Computed values

r2SCAN+SOC gives In replacing Al in hexagonal TiCu3Al2 (P63/mmc, No. 194) (1 in 12) a substitutional energy of 0.84 eV.
PBEsol predicts that Pb replacing In in rhombohedral Li2AgInCl6 (R3, No. 146) (1 in 4) (remark: doubtful) has a substitutional energy of 1.17 eV.
r2SCAN+SOC gives Cd substituting for Al in ZrRuAl (P31m) (1 in 9) (remark: doubtful: it includes the strain energy of another functional's geometry) a substitutional energy of 1.43 eV.
r2SCAN predicts that Ga substituting for Al in BaMgPdAl (R3m) (1 in 8) has a substitutional energy of -0.25 eV.